Simulation summary

The (110) surface plane of Nb₃IrPt₂ (space group No. 123) (7.9 Å thick layer) was studied in r2SCAN+SOC, where its WF equals 4.48 eV.
Within v2-sregTM, the (100) surface plane of D022 VPd₃ (space group No. 139) (5.7 Å thick layer) (remark: not the ground state) is found to have a WF of 4.63 eV.